compound, symmetry, method, enthalpy of formation [eV/atom]
N3 U2 V1, Immm, DFT-r2SCAN, -1.48